{"compound": "α-cristobalite SiO2(101) with 4.9 single silanols per nm²", "system": "O atom (in a molecule with no bond to the surface; bonded to C and Sb; accepting an H bond from O; one of 3 alike) of intact adsorbed Sb(OEt)3, coverage 0.61 per nm²", "method": "PBEsol ΔSCF on r2SCAN+rVV10 geometries", "remark": "its lab check passed, but had no case like this; less sure, as electrons probably drifted into a level that the hole pulls down", "core-level O 1s binding energy (from the vacuum level of the adsorbate-free surface, calibrated to one measured line) [eV]": 537.25, "core-level O 1s binding-energy shift (relative to the substrate's own line) [eV]": -0.69}
{"compound": "bare AlN(10-10)", "system": "O atom (bonded to C; one of 2 alike) of intact adsorbed Mo(CO)6, coverage 1.08 per nm²", "method": "PBEsol ΔSCF on r2SCAN+rVV10 geometries", "remark": "its lab check passed, but had no case like this; a bond of the surface opens", "core-level O 1s binding energy (from the vacuum level of the adsorbate-free surface, calibrated to one measured line) [eV]": 537.20}
{"compound": "aminated (001) surface of monoclinic HfO2 with 3.8 bridging NH2 and 3.8 bridging OH groups per nm²", "system": "O atom (bonded to Ru, and to Hf of the surface) of intact adsorbed RuO4, coverage 0.95 per nm²", "method": "PBEsol ΔSCF on r2SCAN+rVV10 geometries", "remark": "its lab check passed, but had no case like this; the surface is metastable, as it has a lower form; less sure, as electrons probably drifted into a level that the hole pulls down", "core-level O 1s binding energy (from the vacuum level of the adsorbate-free surface, calibrated to one measured line) [eV]": 536.69, "core-level O 1s binding-energy shift (relative to the substrate's own line) [eV]": 1.88}
{"compound": "monoclinic HfO2(010) between TiN(001) electrodes with 7.5 more O per nm²", "system": "O atom (bonded to 3 Hf at 2.03 to 2.08 Å; 0.2 Å from the defect's centre; 4.2 Å into the monoclinic HfO2(010) from the electrode's outer plane) at an O vacancy (4.1 Å into the monoclinic HfO2(010) from the electrode's outer plane) in a stack", "method": "PBEsol ΔSCF on r2SCAN geometries", "remark": "atoms' shifts narrowly missed their lab check; one small model of the interface; includes a wider rearrangement of the stack; atoms move off their sites; the defect has rebonded away from its first site; a lower structure may be missing; the oxide's binding energies are probably too high", "core-level O 1s binding energy (from the Fermi level, calibrated to one measured line) [eV]": 530.70}
{"compound": "fluorinated wurtzite-phase ZnO(10-10) carrying 11.9 F/nm²", "system": "O atom (bonded to H and C, and to Zn of the surface; donating an H bond to F) of intact adsorbed iPrOH, coverage 0.75 per nm²", "method": "HSE06 ΔSCF on r2SCAN+rVV10 geometries", "remark": "its lab check passed, but had no case like this; the surface is metastable, as it has a lower form; a bond of the surface opens", "core-level O 1s binding energy (from the vacuum level of the adsorbate-free surface, calibrated to one measured line) [eV]": 539.85, "core-level O 1s binding-energy shift (relative to the substrate's own line) [eV]": 2.60}
{"compound": "hydroxylated α-Al2O3(0001) surface with 15.3 bridging OH groups per nm²", "system": "surface O atom (bonded to H and 2 Al, and to Al of the adsorbate; 0.1 Å above the adsorbate-free surface's top heavy atom; one of 2 alike) beside the adsorbed product of the step O-H* + AlBr3 → O-AlBr2* + HBr, coverage 0.73 per nm²", "method": "HSE06 ΔSCF on r2SCAN+rVV10 geometries", "remark": "its lab check passed, but had no case like this; the product may have lower forms", "core-level O 1s binding energy (from the vacuum level of the adsorbate-free surface, calibrated to one measured line) [eV]": 536.50, "core-level O 1s binding-energy shift (relative to the substrate's own line) [eV]": 2.35}
{"compound": "silicon (100) surface (2×1) whose dimers each carry one hydrogen atom and one OH group, with all the groups on the same side of the row", "system": "O atom (bonded to C and Ti; one of 4 alike) of intact adsorbed Ti(OMe)4, coverage 0.85 per nm²", "method": "PBEsol ΔSCF on r2SCAN+rVV10 geometries", "remark": "its lab check passed, but had no case like this; the surface is metastable, as it has a lower form; at best metastable, as a reacted form is lower", "core-level O 1s binding energy (from the vacuum level of the adsorbate-free surface, calibrated to one measured line) [eV]": 535.75}
{"compound": "Ta2O5 (amorphous, 4.7 surface OH per nm²)", "system": "O atom (bonded to Mo) of intact adsorbed MoO2Cl2, coverage 0.79 per nm²", "method": "r2SCAN ΔSCF on r2SCAN+rVV10 geometries", "remark": "its lab check passed, but had no case like this; one small patch, and a learned potential made the glass; the surface is metastable, as it has a lower form", "core-level O 1s binding energy (from the vacuum level of the adsorbate-free surface, calibrated to one measured line) [eV]": 536.14, "core-level O 1s binding-energy shift (relative to the substrate's own line) [eV]": 0.91, "initial-state part of the O 1s shift (relative to the substrate's own line) [eV]": 1.15, "final-state (screening) part of the O 1s shift (relative to the substrate's own line) [eV]": -0.24}
{"compound": "pristine anatase TiO2(101)", "system": "surface O atom (bonded to 3 Ti, and to Hf of the adsorbate; 0.8 Å below the adsorbate-free surface's top heavy atom) beside intact adsorbed HfCl4, coverage 0.86 per nm²", "method": "r2SCAN ΔSCF on r2SCAN+rVV10 geometries", "remark": "its lab check passed, but had no case like this", "core-level O 1s binding energy (from the vacuum level of the adsorbate-free surface, calibrated to one measured line) [eV]": 535.69, "core-level O 1s binding-energy shift (relative to the substrate's own line) [eV]": 0.11, "initial-state part of the O 1s shift (relative to the substrate's own line) [eV]": 0.01, "final-state (screening) part of the O 1s shift (relative to the substrate's own line) [eV]": 0.10}
{"compound": "clean (-111) face of ZrO2 in the monoclinic phase", "system": "surface O atom (bonded to 2 Zr, and to C of the adsorbate; level with the adsorbate-free surface's top heavy atom) beside intact adsorbed dicobalt hexacarbonyl tert-butylacetylene, coverage 0.75 per nm²", "method": "HSE06 ΔSCF on r2SCAN+rVV10 geometries", "remark": "its lab check passed, but had no case like this; at best metastable, as a reacted form is lower; less sure, as electrons probably drifted into a level that the hole pulls down", "core-level O 1s binding energy (from the vacuum level of the adsorbate-free surface, calibrated to one measured line) [eV]": 536.40, "core-level O 1s binding-energy shift (relative to the substrate's own line) [eV]": 1.22}
{"compound": "hydroxyl-covered hexagonal La2O3(0001) bearing 10.0 OH groups per square nanometer", "system": "O atom (in AlClHO; bonded to H and Al; accepting an H bond from O) of the adsorbed product of the step O-AlMeCl* + H2O → O-AlCl(OH)* + CH4 (earlier: AlMe2Cl monomer binds at O-H and loses Me as CH4), coverage 0.83 per nm²", "method": "HSE06 ΔSCF on r2SCAN+rVV10 geometries", "remark": "its lab check passed, but had no case like this; one of several forms of this termination; the surface is metastable, as it has a lower form; the product may have lower forms; a little less sure, as it converged slowly", "core-level O 1s binding energy (from the vacuum level of the adsorbate-free surface, calibrated to one measured line) [eV]": 535.57}
{"compound": "bixbyite (Ia-3) Y2O3 with a hydroxylated (111) face carrying bridging OH at an areal density of 3.1 nm⁻²", "system": "surface O atom (bonded to 3 Y, and to Zn of the adsorbate; 0.2 Å below the adsorbate-free surface's top heavy atom) beside the adsorbed product of the step O-H* + ZnEt2 → O-ZnEt* + C2H6, coverage 0.52 per nm²", "method": "HSE06 ΔSCF on r2SCAN+rVV10 geometries", "remark": "its lab check passed, but had no case like this; the product may have lower forms", "core-level O 1s binding energy (from the vacuum level of the adsorbate-free surface, calibrated to one measured line) [eV]": 533.44, "core-level O 1s binding-energy shift (relative to the substrate's own line) [eV]": 0.63}
{"compound": "sandwich of m-phase HfO2(010) between molybdenum (110) slabs (oxygen content raised by 5.6 atoms per nm²)", "system": "O atom (bonded to 1 Ti at 1.92 Å, 1 Mo at 2.01 Å and 1 Hf at 2.05 Å; bonded to the added Ti; 1.9 Å into the monoclinic HfO2(010) from the electrode's outer plane) at Ti on Hf's site (3.2 Å into the monoclinic HfO2(010) from the electrode's outer plane) in a stack", "method": "PBEsol ΔSCF on r2SCAN geometries", "remark": "atoms' shifts narrowly missed their lab check; one small model of the interface; the oxide's binding energies are probably too high", "core-level O 1s binding energy (from the Fermi level, calibrated to one measured line) [eV]": 530.26}